Calculated properties

non-crystalline In–Ga–Zn oxide with [In]:[Ga]:[Zn] = 5:1:3, In atom (bonded to 5 O at 2.05 to 2.28 Å), defect-free, melt-quenched sample 3 by LAK on r2SCAN geometries (remark: such values missed their lab check, which had only other elements; a learned potential made the glass) -> ¹¹⁵In nuclear quadrupole coupling constant (C_Q) -84 MHz
monoclinic zirconium oxide (space group P2_1/c, monoclinic), complex of F in an interstitial position and H in an interstitial position, charge -1, spin 1/2, about C1 symmetry, nucleus: Zr with 7 O at 2.11 to 2.30 Å and 1 H at 2.43 Å, with the most spin by hybrid DFT (HSE06) (remark: not checked against measurements; this charge is never the stable one; the sign means little, as η is near 1) -> CQ(⁹¹Zr) 15.2 MHz, asymmetry parameter η 0.94
AlFI2(ads) → AlI2(ads) + F(ads) on IrAl(110) with mixed Al/Ir termination by rev-vdW-DF2 (remark: this method missed its lab check; further bonds break past the saddle) -> energy barrier for the surface reaction from the adsorbed initial state 1.51 eV, ETS − E(gas-phase reactant) -1.67 eV
Mn impurity at the coincidence interface of (111)-oriented Cu and (0001)-oriented Ti, solute coverage 1 atom per 0.66 nm², 4:3 coincidence cell, 30° rotation, Ti strained -0.6% and -0.6% by DFT (r2SCAN) (remark: not checked against measurements; an idealized interface, with no sites tried inside the Ti; the conductor would break within itself first) -> surface segregation energy of the solute at the Ti fracture surface relative to a substitutional site in bulk Cu (negative = favorable) 0.28 eV
the gas-phase dissociation CF3CO → CF3C + O, parent molecule: trifluoroacetyl radical by PBE0-D3(BJ)//ωB97X-D3(BJ) (remark: not checked against measurements) -> BDE at 0 K 8.12 eV
gaseous Mo(CNMe), name: (methyl isocyanide)molybdenum by B2GP-PLYP-D3(BJ)//ωB97X-D3(BJ) (remark: not checked against measurements; a ground state's spin is unsure; spin-contaminated) -> adiabatic ionization energy 5.14 eV, EA_v 0.67 eV, EA_ad 0.72 eV
bare (100) face of W, one impact of a neutral 25 eV He atom, projectile launched perpendicular to the surface, aimed to miss one top-layer tungsten atom by 1.87 Å and another by 1.94 Å, 0 K target, depths taken from the highest host atom, negative above it by r2SCAN molecular dynamics (remark: one trajectory, not a mean) -> kinetic energy carried by the projectile 11.9 fs into the trajectory 1.37 eV, kinetic energy carried by the projectile 13.7 fs into the trajectory 14.78 eV, kinetic energy carried by the projectile 18.3 fs into the trajectory 19.62 eV, kinetic energy carried by the projectile 20.4 fs into the trajectory 22.23 eV, kinetic energy carried by the projectile 22.4 fs into the trajectory 22.71 eV, kinetic energy carried by the projectile 26.3 fs into the trajectory 22.93 eV
gas-phase NbF5 + Zn(C2H5)2 ligand-exchange product complex before dissociation into Nb(C2H5)F4 and Zn(C2H5)F, singlet state by PBE0-D3(BJ)//ωB97X-D3(BJ) (remark: not checked against measurements) -> 298 K enthalpy referenced to the isolated reactants -58.2 kJ mol⁻¹
aqueous-phase scission of the tin–oxygen bond in Sn(OH)3-OSn(OH)3 (a molecular model for SnO2) by HF, no further explicit waters, etchant at 1 mol/L, a path on which the metal first binds the new group by ωB97M-V/SMD//B3LYP-D4 (remark: this method missed its lab check; the metal has fewer neighbors than in many solids, so may react far more easily than its film; the metal may hold too few waters; ωB97M-V's barriers on metals are below measured ones; forms with a further bridge, which can be much lower, were left out) -> Gibbs energy of activation at 25 °C taken as the largest increase from the reactants or any preceding minimum 66.4 kJ mol⁻¹, log10 of the Eyring rate constant per bond (s⁻¹) at 25 °C and 1 M etchant 1.2
tetragonal Ti2CN (space group I4_1/amd, tetragonal), diffusion of interstitial Al, atomically ordered alloy by DFT (r2SCAN) (remark: not checked against measurements) -> Em along [100] 1.33 eV, migration barrier in all three dimensions 2.22 eV, highest saddle-point energy along the Al diffusion path relative to bulk Al 8.85 eV
peroxide defect formed by hole self-trapping (charge state +2) in amorphous In-Ga-Zn-O (In:Ga:Zn = 2:1:3), average over VBM sites, EF at the CBM, referenced to the pristine film by hybrid DFT (HSE06) (remark: a learned potential made the glass; not checked against measurements, and a related check on crystals missed) -> formation energy at charge +2 2.86 eV
hydrogenated amorphous silicon nitride (a-SiN:H, 20 at.% H, Si44N62H26 supercell), one NH3 molecule, static geometry at the minimum-energy site of one simulation cell, centre 0.93 Å from the closest atom of the guest-free glass, closest contact N···H = 1.89 Å by r2SCAN+rVV10 (remark: the glass is a bond-switching model; for the intact gas, which may also react with the glass; counted from a lower form of the glass) -> harmonic wavenumber ν̃ of the highest-frequency guest mode in a rigid glass matrix 3490 1/cm, harmonic vibrational frequency of the guest's 2nd highest mode with the glass atoms frozen 3480 1/cm, 3rd highest harmonic vibrational wavenumber of the guest in the rigid glass 3380 1/cm, 4th highest harmonic vibrational wavenumber of the guest in the rigid glass 1650 1/cm, 5th highest harmonic vibrational wavenumber of the guest in the rigid glass 1630 1/cm, 6th highest harmonic vibrational wavenumber of the guest in the rigid glass 1180 1/cm